Computed values

wurtzite AlN in P6$_3$mc, strontium substitutional on aluminum, 0 charge state, S = 1/2, symmetry close to Cs by PBEsol on HSE06 geometries => N↑ − N↓ summed over all Al atoms 0.02 electrons, N↑ − N↓ summed over all N atoms 0.93 electrons, N↑ − N↓ summed over all Sr atoms 0.06 electrons
alpha-Al2O3 in R-3c, N on O's site next to Zn on Al's site, charge 0, spin 1, about C1 symmetry by HSE => N↑ − N↓ summed over all Al atoms 0.02 electrons, N↑ − N↓ summed over all N atoms 1.55 electrons, N↑ − N↓ summed over all O atoms 0.39 electrons, N↑ − N↓ summed over all Zn atoms 0.04 electrons